DFT results

FeIr3 (space group Pm-3m) was studied in HSE (remark: not the ground state; doubtful), where its average DOS within approximately ±0.2 eV of the Fermi level equals 0.611 states/eV per atom, its Fermi-surface average of v$_F$ equals 6.874 10⁵ m/s, its isotropic shear modulus μ (Hill approximation) equals 239.1 GPa, its polycrystalline Young's modulus (Hill) equals 587.4 GPa, its single-crystal elastic constant C11 equals 602.2 GPa and its single-crystal elastic constant C12 equals 240.0 GPa.
MgHfRh₄Zn₂ (space group P4/mmm) was studied in r²SCAN, where its average DOS within approximately ±0.2 eV of the Fermi level equals 0.326 states/eV per atom.
Ni$_3$Fe (space group P6$_3$/mmc, #194) was studied in r2SCAN-L, where its average DOS within approximately ±0.2 eV of the Fermi level equals 0.781 states/eV per atom, its spin polarization P close to the Fermi level equals -63.10 %, its maximum spin magnetic moment on a single atom equals 2.939 μB and its relative energy vs. the Pm$\bar{3}$m polymorph equals 14.58 meV per atom. Experimentally, Ni3Fe (Cu3Au type, Pm-3m) has an ordered moment of 2.99 μB (for Fe, ordered state).
Mg$_2$Co$_2$Si (space group P4/mbm, #127) (using the Mg$_2$Co$_2$Ge cell parameters) was studied in HSE, where its average DOS within approximately ±0.2 eV of the Fermi level equals 0.400 states/eV per atom.
Within SOGGA, AlBN$_2$ (space group P2$_1$/m, #11) is found to have an average DOS within approximately ±0.2 eV of the Fermi level of 0.171 states/eV per atom.
Pt$_2$PdMn$_3$ (space group P3m1, #156) was studied in rMS-RPBEl (remark: not the ground state), where its average DOS within approximately ±0.2 eV of the Fermi level equals 0.805 states/eV per atom, its spin polarization P close to the Fermi level equals -42.01 % and its maximum spin magnetic moment on a single atom equals 3.953 μB.
Within DFT-LDA, Y$_3$CuSe$_6$ (space group P$\bar{1}$, #2) is found to have an average DOS within approximately ±0.2 eV of the Fermi level of 0.234 states/eV per atom.
Within TPSS, Y$_2$CoNi$_4$Si$_3$ (space group P$\bar{4}$m2, #115) is found to have an average DOS within approximately ±0.2 eV of the Fermi level of 0.736 states/eV per atom, a spin polarization P close to the Fermi level of -11.09 % and a maximum spin magnetic moment on a single atom of 1.638 μB.
Within BEEF-vdW, BeHgCuTe$_3$ (space group Imm2, #44) is found to have an average DOS within approximately ±0.2 eV of the Fermi level of 0.389 states/eV per atom.
UAsTe (space group P4/nmm) (+4.5% biaxial strain in the (001) plane) was studied in MS0, where its average DOS within approximately ±0.2 eV of the Fermi level equals 1.021 states/eV per atom, its spin polarization P close to the Fermi level equals 81.21 %, its maximum spin magnetic moment on a single atom equals 2.347 μB, its E$_{strained}$ − E$_{unstrained}$ equals 33.63 meV per atom and its mean in-plane stress σ$_∥$ (positive = tensile) equals 4.842 GPa. When unstrained UAsTe (I4/mmm) is measured, the ordered moment is 1.29 μB (for U, neutron diffraction).
Within GGA-PBEsol, Ru$_3$RhNiAl$_5$ (space group P4mm, #99) (remark: doubtful) is found to have an average DOS within approximately ±0.2 eV of the Fermi level of 0.506 states/eV per atom.
Within HSE06+D3(BJ), Hf$_2$ZrSe$_3$Te$_3$ (space group P3m1, #156) is found to have an average DOS within approximately ±0.2 eV of the Fermi level of 0.109 states/eV per atom.
Ta$_2$FeZn (space group P4/mmm, #123) was studied in M06-SX, where its average DOS within approximately ±0.2 eV of the Fermi level equals 0.445 states/eV per atom and its Fermi-surface average of v$_F$ equals 6.038 10⁵ m/s.
Within GGA-PBEsol, PdNiInSn (space group P4mm, #99) is found to have an average DOS within approximately ±0.2 eV of the Fermi level of 0.373 states/eV per atom and a Fermi-surface average of v$_F$ of 6.677 10⁵ m/s.
BaAuCdGe$_2$ (space group I$\bar{4}$m2, #119) was studied in LDA+SOC, where its average DOS within approximately ±0.2 eV of the Fermi level equals 0.291 states/eV per atom.
Within vdW-DF3-opt2, La2Pd4Pt2Si (space group C2/m) is found to have an average DOS within approximately ±0.2 eV of the Fermi level of 0.409 states/eV per atom.
Within GGA-PBEsol, In$_2$BSbAs$_2$ (space group Imm2, #44) (uniaxial strain ε = +1% along [100]) is found to have an average DOS within approximately ±0.2 eV of the Fermi level of 0.151 states/eV per atom, an E$_{strained}$ − E$_{unstrained}$ of 0.420 meV per atom and an applied uniaxial stress (σ > 0 for tension) of 0.661 GPa.
Within HSE06+D3(BJ), NbMo2S4Se2 (space group P3m1) is found to have an average DOS within approximately ±0.2 eV of the Fermi level of 0.200 states/eV per atom.
K$_2$Au (space group P6/mmm, #191) was studied in r²SCAN, where its average DOS within approximately ±0.2 eV of the Fermi level equals 0.373 states/eV per atom, its Fermi-surface average of v$_F$ equals 6.449 10⁵ m/s, its single-crystal elastic constant C11 equals 16.84 GPa, its single-crystal elastic constant C12 equals 22.31 GPa, its single-crystal elastic constant C13 equals 4.62 GPa and its single-crystal elastic constant C33 equals 28.77 GPa.
CrAu3 (space group Pm-3m) (-1% biaxial strain in the (001) plane) was studied in DFT-LDA, where its average DOS within approximately ±0.2 eV of the Fermi level equals 0.514 states/eV per atom, its Fermi-surface average of v$_F$ equals 4.542 10⁵ m/s, its spin polarization P close to the Fermi level equals 4.17 %, its maximum spin magnetic moment on a single atom equals 3.723 μB, its magneto-crystalline anisotropy energy (MAE) per volume (positive values favour an easy axis) equals 0.743 MJ/m³ and its orbital magnetic moment of the most magnetic element equals -0.015 μB.
Within optB88-vdW, B27-TiB is found to have an average DOS within approximately ±0.2 eV of the Fermi level of 0.530 states/eV per atom.
La$_3$Pt$_3$InGaSn (space group Pm, #6) (under biaxial strain of -4.5% in the (100) plane, other dimensions fixed) was studied in HSE, where its average DOS within approximately ±0.2 eV of the Fermi level equals 0.470 states/eV per atom, its E$_{strained}$ − E$_{unstrained}$ equals 77.65 meV per atom and its mean in-plane stress σ$_∥$ (positive = tensile) equals -13.44 GPa.
RuPtP (space group F-43m) (+0.5% biaxial strain in the (110) plane) was studied in GGA-PBEsol, where its average DOS within approximately ±0.2 eV of the Fermi level equals 0.344 states/eV per atom, its Fermi-surface average of v$_F$ equals 8.415 10⁵ m/s, its E$_{strained}$ − E$_{unstrained}$ equals 0.718 meV per atom and its mean in-plane stress σ$_∥$ (positive = tensile) equals 1.805 GPa.
AgCu$_4$NiAl$_2$ (space group Pm, #6) was studied in SCAN, where its average DOS within approximately ±0.2 eV of the Fermi level equals 0.338 states/eV per atom.
Within HISS, Ta$_2$Ni$_2$Au (space group P4/mbm, #127) is found to have an average DOS within approximately ±0.2 eV of the Fermi level of 0.620 states/eV per atom.
Within GGA-PBEsol, ordered Hf$_{0.2}$Zr$_{0.8}$N (space group I4/mmm, #139) ((001) in-plane biaxial strain of +1.2%) is found to have an average DOS within approximately ±0.2 eV of the Fermi level of 0.332 states/eV per atom, an E$_{strained}$ − E$_{unstrained}$ of 6.282 meV per atom and a mean in-plane stress σ$_∥$ (positive = tensile) of 7.107 GPa.
Within DFT-LDA, Nb7Co (space group Pm-3) is found to have an average DOS within approximately ±0.2 eV of the Fermi level of 1.213 states/eV per atom.
Within r2SCAN+D3(BJ), ZrTe2 (space group R-3m) is found to have an average DOS within approximately ±0.2 eV of the Fermi level of 0.220 states/eV per atom.
BaCuSO (space group Pmmm, #47) (under uniaxial strain of +1.5% in the [001] direction, other dimensions fixed) was studied in r2SCAN+D3(BJ)-ATM, where its average DOS within approximately ±0.2 eV of the Fermi level equals 0.384 states/eV per atom and its Fermi-surface average of v$_F$ equals 4.512 10⁵ m/s.
Within r²SCAN, SrTaO$_3$ (space group I4/mcm, #140) is found to have an average DOS within approximately ±0.2 eV of the Fermi level of 0.244 states/eV per atom.
Ca$_2$N$_2$I (space group C2/c, #15) was studied in BLYP, where its average DOS within approximately ±0.2 eV of the Fermi level equals 0.403 states/eV per atom.
ordered LaAs$_{0.8}$Sb$_{0.2}$ (space group I4/mmm, #139) ((001) in-plane biaxial strain of +1.5%) was studied in SG4, where its average DOS within approximately ±0.2 eV of the Fermi level equals 0.102 states/eV per atom, its E$_{strained}$ − E$_{unstrained}$ equals 6.864 meV per atom and its mean in-plane stress σ$_∥$ (positive = tensile) equals 2.457 GPa.